DFT results

bare Ru(0001) versus amorphous Si3N4 with 4.3 F and 4.3 NH per nm², initial uptake of tricarbonyl(trimethylenemethane)ruthenium after the inhibitor (dimethylamino)trimethylsilane (100 Pa; a layer with a one-molecule gap in each cell wherever it stays), precursor partial pressure 10 Pa | transition-state theory on rev-vdW-DF2//r2SCAN+rVV10 (no better than guessing on published processes) (remark: this method missed its lab check on sticking probabilities; first steps on ideal surfaces, not a film's selectivity; one patch of a glass that a learned potential made; the limits are for a further step that takes 1 s or no time; the slab has a lower form; this approach missed its lab check on selectivity; uptake on Ru(0001) may be too high; uptake on fluorinated Si3N4 may be too low) | lower limit of log10 of the uptake rate on Ru(0001) over that on fluorinated Si3N4 (250 °C): 13.3 | lower limit of log10 of the uptake rate on Ru(0001) over that on fluorinated Si3N4 (350 °C): 11.9 | upper limit of log10 of the uptake rate on Ru(0001) over that on fluorinated Si3N4 (250 °C): 16.2 | upper limit of log10 of the uptake rate on Ru(0001) over that on fluorinated Si3N4 (350 °C): 15.1